According to DFT-PBEsol, CaZnLaAg (space group P4mm) has an average volume per atom of 25 Å^3/atom.
According to DFT-PBEsol, Au4ScSn (space group #216) has an average volume per atom of 19 Å^3/atom.
According to DFT-r2SCAN, C6Si5Ti (space group #156) has an average volume per atom of 11 Å^3/atom.
At the AM05 level, Fe2Si (space group #164) shows an average volume per atom of 10 Å^3/atom.